First-principles data

hexagonal ruthenium metal [P6_3/mmc, hexagonal], Si adatom on the (0001) surface, unreconstructed, with the A step (close-packed, with a square microfacet), on the vicinal (01-19) surface with terraces 10.5 Å wide on average, between A and B steps in turn, one Si per 8.1 Å of step, with Si at the step, in an hcp hollow, bonded to 1 Ru of the terrace and 2 Ru of the step's edge / DFT (PBEsol) (remark: not checked against measurements; on a coarse k-mesh; may be a saddle) / energy above the most favorable binding site at the step 1.37 eV